Calculated properties

According to r2SCAN+D3(BJ)-ATM, a Nb dopant on a Ta site (NbTa) in tetragonal Cu₂Pt₉Ta in P4/mmm (sublattice concentration 1/4) has a DOS near EF (about ±0.4 eV) of 0.821 states/eV per atom. At the PBEsol level, orthorhombic Sn₂CoCe₅La in Amm2 shows a formation energy of -0.32 eV atom⁻¹. According to MACE-MPA-0 (machine-learned potential), Ni substituting for Pd (next to 6 Pd and 8 Sc) in Sc4RhPd3 in P4/mmm (1 in 12) has a substitutional energy of 0.84 eV. According to r2SCAN, a neutral Ba interstitial (Baᵢ) in trigonal ScBaP₂O₈ in P3̄m1 (36-atom host supercell, chemical potentials taken from the elemental phases) has an E_f of -9.02 eV. According to r2SCAN, Zr5MnSb3 in P63/mcm has a DOS near EF (about ±0.4 eV) of 0.676 states/eV per atom, a spin polarization near EF of -8.28 % and a maximum local spin moment of 3.557 μB. At the r2SCAN level, a neutral vacant C site (VC) (next to 1 Fe) in monoclinic FeY₂C₂ in C2/m (30-atom supercell) (remark: doubtful) shows a DOS near EF (about ±0.4 eV) of 0.504 states/eV per atom, a spin polarization near EF of -26.28 % and a net spin magnetic moment per cell of 8.959 μB. According to r2SCAN, tetragonal PdTiHf in P4/mmm has a length of lattice vector a of 3.176 Å, a ρ of 10.46 g/cm^3, a nearest-neighbor distance averaged over all atoms of 2.806 Å and a mean interatomic distance between hafnium and its 14 nearest neighbouring atoms of 3.062 Å. According to r2SCAN, a Pt dopant on a Pd site (PtPd) (12-fold site) in tetragonal AgPd₅Se in P4/mmm (sublattice concentration 1/20) has a length of lattice vector a of 4.002 Å, a c-axis lattice parameter of 7.085 Å, a doped-site bond distance d_avg, averaged over the 12 nearest neighbours of 2.827 Å and a volume change per atom of 0.072 %. According to HSE06, Ge substituting for As (3-fold site) in MoNiAs in P-62m (1 in 9) has a substitutional energy of -0.08 eV. At the HSE06 level, monoclinic ordered Sn₀.₁₂₅Ge₀.₂₅Si₀.₆₂₅ in Pm shows a calculated widest band gap in the vicinity of the Fermi level of 0.630 eV and a calculated energy gap between occupied and unoccupied states of 0.630 eV. At the r2SCAN level, monoclinic Ta₃Ti₂Si₄ in P2₁/c shows a length of lattice vector a of 6.732 Å, a length of lattice vector b of 6.754 Å, a c-axis lattice parameter of 6.538 Å, a ρ of 8.890 g/cm^3, a nearest-neighbor distance averaged over all atoms of 2.520 Å and a lattice parameter β (conventional cell) of 109.3 degrees. At the PET-OMat-S (machine-learned potential) level, tetragonal AlRhRuNb in P4mm shows a cell volume per atom of 14.9 Å³ per atom.